Computed values

ScCp3 adsorbed on Al/Sc-terminated Al3Sc(111) precovered with 10.3 Sc per nm², 2.03 nm² cell by rev-vdW-DF2 (remark: an adsorbed state may be short-lived; it may split as it lands) => shortest bond from adsorbate Sc to surface Sc 3.00 Å, shortest bond from adsorbate C to surface Sc 2.21 Å, shortest bond from adsorbate H to surface Sc 2.06 Å, longest Sc-C bond length within the adsorbate 2.49 Å, longest C-C bond length within the adsorbate 1.56 Å, longest Sc-H bond length within the adsorbate 2.10 Å